Calculated properties

| Formula | Symmetry | Functional | Result |
|---|---|---|---|
| BaMnSbSe4 | P2_1/c, no. 14 | r2SCAN | mass density 5.02 g/cm3; E_hull (compound itself excluded from the hull) 48 meV atom⁻¹; E_coh per atom 3.61 eV atom⁻¹ |
| Ti2RuSi | R-3m, no. 166 | r2SCAN | mass density 6.24 g/cm3; E_hull (compound itself excluded from the hull) 209 meV atom⁻¹; E_coh per atom 5.73 eV atom⁻¹; electronic density of states at the Fermi level N(EF) 0.46 per eV per atom |
| Fr3KPt2BiSb3 | P2_1/m, no. 11 | r²SCAN+rVV10 | mass density 7.25 g/cm3; E_hull (compound itself excluded from the hull) 5 meV atom⁻¹ |
| Bi2SbSe5 | P-3m1 | r²SCAN+rVV10 | mass density 6.96 g/cm3; E_hull (compound itself excluded from the hull) 109 meV atom⁻¹; E_coh per atom 2.93 eV atom⁻¹; electronic density of states at the Fermi level N(EF) 0.28 per eV per atom |